Simulation summary

F-terminated amorphous HfO2 (6.7 F nm⁻²), surface Hf atom (bonded to 5 O and F, and to N of the adsorbate; 3.4 Å below the adsorbate-free surface's top heavy atom) beside intact adsorbed NF3, coverage 0.84 per nm² | r2SCAN on r2SCAN+rVV10 geometries (remark: one small patch, and a learned potential made the glass; the surface is metastable, as it has a lower form; at best metastable, as a reacted form is lower) | Bader charge of Hf (ground state): 2.63 e | Bader charge of Hf (with the core hole, counting its charge): 2.77 e